At the HSE06 on r²SCAN geometries level, an In atom (bonded to 5 O at 2.06 to 2.26 Å) in non-crystalline InGaZnO4 (quenched structure 7, no defects) (remark: such values missed their lab check, which had only other elements; a learned potential made the glass; the sign means little, as η is near 1) shows a quadrupole coupling C_Q of ¹¹⁵In of 275 MHz.